DFT results

* HfGeO4 (hafnium germanate) [#141]: HLE16 electron effective mass m* 0.65 m_e
* HfSnPtS6 [#149]: vdW-DF-cx electron effective mass m* 1.01 m_e
* MgZn7SSe7 [#156]: PBEsol+U electron effective mass m* 0.12 m_e
* ZrGe2N4 [#160]: r2SCAN electron effective mass m* 0.16 m_e
* CuMgZnAlTe4 [#82]: PBEsol+U electron effective mass m* 0.13 m_e
* Rb2YScSeS3 [#6]: r2SCAN (remark: doubtful) electron effective mass m* 0.67 m_e
* Fr2RbH3 [#139]: PBEsol+SOC electron effective mass m* 0.42 m_e
* Zn2InGa3O8 [#166]: TASK electron effective mass m* 0.28 m_e
* Cd3Zn4Se7 [#146]: r2SCAN electron effective mass m* 0.11 m_e
* SrCaAuBi [F-43m]: LDA (remark: doubtful: the gap is so narrow that the bands may be inverted) electron effective mass m* 0.10 m_e
* MgH2CdO2Cl2 [#156]: LDA electron effective mass m* 0.37 m_e
* CsRbK2Cd4As4 [#12]: HSE12 electron effective mass m* 0.06 m_e
* Mg3CdO4 [#12]: PBEsol electron effective mass m* 0.28 m_e
* BaHfN2 [#122]: r2SCAN (remark: doubtful) electron effective mass m* 0.84 m_e
* CuAgZnSiSTe3 [#1]: PBEsol (remark: doubtful: the gap is so narrow that the bands may be inverted) electron effective mass m* 0.08 m_e
* AlFBrI [#160]: r2SCAN+rVV10 electron effective mass m* 0.84 m_e
* BaSrSi [#216]: MS-PBEl electron effective mass m* 1.11 m_e
* ScGa4AlAs6 [P3m1]: OFR2 (remark: doubtful) electron effective mass m* 0.86 m_e
* InAl2GaAsSb3 [#6]: r2SCAN electron effective mass m* 0.13 m_e
* Sc2GaAlN4 [#123]: PBEsol electron effective mass m* 0.29 m_e
* AgAuInBS4 [I-4]: PBEsol+D3(BJ) electron effective mass m* 0.11 m_e
* Ba2CaSrTaNbO9 [#156]: r2SCAN (remark: doubtful) electron effective mass m* 0.98 m_e
* ZrTa3O6 [#148]: MS1 electron effective mass m* 2.68 m_e
* BaSr3Ca2S6 [Cm]: r2SCAN (remark: doubtful) electron effective mass m* 0.43 m_e
* LiBa2CuSb2 [#187]: LDA (remark: doubtful: the gap is so narrow that the bands may be inverted) electron effective mass m* 0.32 m_e
* CaAlGaPo4 [#23]: HISS electron effective mass m* 0.21 m_e
* LaLi2InO4 [#164]: r2SCAN electron effective mass m* 0.40 m_e
* AgInZrSe3 [#11]: MGGAC (remark: doubtful) electron effective mass m* 1.54 m_e
* Al2TaAsO8 [#65]: r2SCAN electron effective mass m* 0.65 m_e
* SrCl4 [#2]: PBEsol (remark: doubtful) electron effective mass m* 1.31 m_e
* SrZnWO5 [#15]: HISS (remark: doubtful) electron effective mass m* 1.35 m_e
* Sc4YAl3N8 [R3m]: HSE06 electron effective mass m* 0.36 m_e